Rh3Cu7 (space group Cm) / PET-OMat-S (machine-learned potential) / bulk modulus 166 GPa
GaVSe4 (space group Pnc2) / GGA-PBEsol / bulk modulus 78 GPa
Ir2Ga2Sn (space group P-3m1) / GGA-PBEsol / bulk modulus 162 GPa
Sr2Ti2P2OF2 (space group I4/mmm) / GGA-PBEsol / bulk modulus 88 GPa
KNaNb2Se6 (space group Cmm2) / MACE-MPA-0 (machine-learned potential) / bulk modulus 24 GPa
ScSeTe (space group P-1) / r²SCAN / bulk modulus 46 GPa
Mn2Co3Sn (space group P-3m1) / MACE-MPA-0 (machine-learned potential) / bulk modulus 169 GPa
EuPd2Si2 (space group P4/nmm) / GGA-PBEsol / bulk modulus 124 GPa
WAs (space group Cmcm) / GGA-PBEsol / bulk modulus 217 GPa
AuAlSnSe4 (space group I-4) / HSE / bulk modulus 33 GPa
rock-salt ScP (space group Fm-3m) / GGA-PBEsol / bulk modulus 104 GPa
TaV2MoO6 (space group R3) / PET-OMat-S (machine-learned potential) (remark: doubtful: it relaxed to a cell whose proportions differ from the given one's by over 8%) / bulk modulus 147 GPa
MgZnLa2In2 (space group Cmme) / PET-OMat-S (machine-learned potential) / bulk modulus 43 GPa
Heusler TiNi2Ga (space group Fm-3m) / GGA-PBEsol / bulk modulus 185 GPa
Hg8Ge (space group I4/mmm), keeping the Au8Ge lattice / GGA-PBEsol / bulk modulus 225 GPa
Mg2GaN (space group R-3m) / PET-OMat-S (machine-learned potential) / bulk modulus 62 GPa
TiZnAl (space group P6_3/mmc) / GGA-PBEsol / bulk modulus 119 GPa
NiAgAs (space group F-43m) / optB88-vdW / bulk modulus 104 GPa
CoPt5Cu4 (space group P4/mmm) / PET-OMat-S (machine-learned potential) / bulk modulus 186 GPa
PdNi4Ag (space group F-43m) / SevenNet-l3i5 (machine-learned potential) / bulk modulus 202 GPa
IrSbTe (space group P2_1/c) / r²SCAN / bulk modulus 127 GPa
KAg2TlSe2 (space group P-3m1) / PET-OMat-S (machine-learned potential) / bulk modulus 28 GPa
Y2TiIr3 (space group P4/mmm) / GGA-PBEsol / bulk modulus 165 GPa
Mo3Rh2Ni (space group P-6m2) / HSE / bulk modulus 277 GPa